First-principles data

Compound & Symmetry & Method & Au–Ga nearest-neighbor distance [Å] & Au–In nearest-neighbor distance [Å] \\
\hline
Au4In3Ga & P2/c & r²SCAN & 2.66 & 2.77 \\